Calculated properties

TiO$_2$(001) (anatase, hydroxylated, terminal OH at 4.7 nm⁻²), O atom (in ClHOTi; bonded to H and Ti; accepting an H bond from O, donating an H bond to O) of the adsorbed product of the step (O)2TiCl2* + H2O → (O)2TiCl(OH)* + HCl (earlier: TiCl4 binds at O-H and loses Cl as HCl, then the grafted group loses Cl as HCl to another O-H), coverage 0.78 per nm² by r2SCAN+rVV10 (remark: the real surface's full reconstruction is left out; the product may have lower forms) → bond length O-H 0.97 Å, bond length O-Ti 1.81 Å, hydrogen-bond length from H to its acceptor (accepted from O) 2.01 Å, hydrogen-bond length from H to its acceptor (donated to O) 2.00 Å, height above the adsorbate-free surface's top heavy atom 1.6 Å
hydroxylated monoclinic HfO2(-111), with 2.3 terminal OH and 2.3 bridging OH per nm², surface O atom (bonded to H and Hf, and to Ga of the adsorbate; 0.1 Å above the adsorbate-free surface's top heavy atom) beside the adsorbed product of the step O-GaEt2* + H2O → O-GaEt(OH)* + C2H6 (earlier: GaEt3 binds at O-H and loses Et as C2H6), coverage 0.76 per nm² by r2SCAN+rVV10 (remark: the product may have lower forms) → bond length O-H 0.97 Å, bond length O-Hf 2.20 Å, bond length O-Ga (to the adsorbate) 1.93 Å
hydroxylated wurtzite ZnO(0001) with a bridging OH density of 5.6 × 10¹⁴ cm⁻², surface O atom (bonded to H and 2 Zn; 0.1 Å above the adsorbate-free surface's top heavy atom; one of 2 alike) beside the adsorbed product of the step O-H* + Sn(tBu)(NMe2)3 → O-Sn(tBu)(NMe2)2* + HNMe2, coverage 0.92 per nm² by r2SCAN+rVV10 (remark: the slab has an unscreened polarization field; the product may have lower forms) → bond length O-H 0.97 Å, shortest bond length O-Zn 2.03 Å, longest bond length O-Zn 2.04 Å
hydroxylated α-Al$_2$O$_3$(0001) slab carrying 15.3 bridging OH groups per square nanometer of surface, surface O atom (bonded to H and 2 Al, and to Al of the adsorbate; 0.1 Å above the adsorbate-free surface's top heavy atom) beside the adsorbed product of the step (O)2AlMe* + H2O → (O)2Al(OH)* + CH4 (earlier: AlMe3 monomer binds at O-H and loses Me as CH4, then the grafted group loses Me as CH4 to another O-H), coverage 0.73 per nm² by r2SCAN+rVV10 (remark: the product may have lower forms) → bond length O-H 0.97 Å, shortest bond length O-Al 1.90 Å, longest bond length O-Al 2.12 Å, bond length O-Al (to the adsorbate) 1.86 Å
hexagonal La$_2$O$_3$(0001) hydroxylated to 10.0 OH groups/nm², surface O atom (bonded to H and La, and to Al of the adsorbate; donating an H bond to O; 0.4 Å above the adsorbate-free surface's top heavy atom) beside the adsorbed product of the step O-H* + O-AlEt2* → (O)2AlEt* + C2H6 (earlier: AlEt3 monomer binds at O-H and loses Et as C2H6), coverage 0.83 per nm² by r2SCAN+rVV10 (remark: one of several forms of this termination; the surface is metastable, as it has a lower form; the product may have lower forms) → bond length O-H 0.98 Å, bond length O-La 2.50 Å, bond length O-Al (to the adsorbate) 1.81 Å, hydrogen-bond length from H to its acceptor (donated to O) 1.97 Å
(111) face of silicon in which each topmost atom carries one OH, surface O atom (bonded to H and Si, and to Mo of the adsorbate; 0.1 Å below the adsorbate-free surface's top heavy atom; one of 2 alike) beside reacted MoO2Cl2 (split into Cl2MoO (on O) and O (on Si)), coverage 0.87 per nm² by r2SCAN+rVV10 (remark: an idealized termination; other products may be lower) → bond length O-H 0.97 Å, bond length O-Si 1.70 Å, bond length O-Mo (to the adsorbate) 2.39 Å